r²SCAN, from the optical spectrum predicts that LiMg3Ge (space group P4/nmm) has a Drude plasma frequency of 3.72 eV.

r²SCAN, from the optical spectrum predicts that Li6AlSn (space group P4/mmm, tetragonal) has a Drude plasma frequency of 5.66 eV.